Computed values

Calculations on BaPbZr<sub>2</sub>O<sub>6</sub> (Pmm2, no. 25) with MS2 (remark: doubtful) yield an electron effective mass of 0.83 m_e.
With PBEsol, we obtain for ordered Sn<sub>0.25</sub>Si<sub>0.25</sub>Ge<sub>0.5</sub> (R3m, no. 160) a volume of 24.8 Å³/atom.
Calculations on La<sub>2</sub>CdS<sub>4</sub> (Fd-3m, no. 227) with optB88-vdW (remark: without LO-TO splitting) yield a highest zone-center phonon of 295 cm-1.
Calculations on RuFe<sub>2</sub>Pt (P4/mmm, no. 123) ((001)-plane biaxial strain: +1%) with PET-OMat-S (machine-learned potential) yield an energy relative to the unstrained cell of 1.440 meV/atom and a mean in-plane stress, positive in tension of 1.721 GPa.
Calculations on Hf2MoN3 (I4/mmm) with PBEsol yield a volume of 10.9 Å³/atom.
Calculations on ordered Sc<sub>0.5</sub>Ga<sub>0.25</sub>Al<sub>0.25</sub>N (Pmm2, no. 25) with PET-MAD-S 1.6 (machine-learned potential) yield a lowest optical phonon at the zone centre (negative if imaginary) of -213.7 cm⁻¹.
With HSE06+D3(BJ), we obtain for a sheet of Sn2Ge2P2IBr a theoretical smallest direct gap of 1.440 eV.
With PBE, we obtain for Mn6AlGaC2 (Fm-3m) (spins alternating (111) planes) a density of 6.653 g/cm³ and a mean distance to the nearest neighbour of 2.066 Å.
Calculations on HfMoO<sub>5</sub> (Pm, no. 6) ((001)-plane biaxial strain: +0.75%) with PET-OMat-S+D3(BJ) (machine-learned potential) yield an energy relative to the unstrained cell of 1.220 meV/atom and a mean in-plane stress, positive in tension of 1.900 GPa.
With revPBE, we obtain for B<sub>6</sub>N<sub>5</sub>P (R3, no. 146) a hole mass (harmonic mean over directions) of 1.352 m_e.
Calculations on L10 NiCu (P4/mmm) (-0.8% biaxial strain in the (001) plane) with LDA yield a lowest optical phonon at the zone centre (negative if imaginary) of 195.9 cm⁻¹.
With MACE-MPA-0 (machine-learned potential), we obtain for ordered Sr<sub>0.5</sub>Ca<sub>0.5</sub>RuO<sub>3</sub> (Amm2, no. 38) (-3% axial strain in the [010] direction) an energy relative to the unstrained cell of 7.398 meV/atom and a uniaxial stress, positive in tension of -6.243 GPa.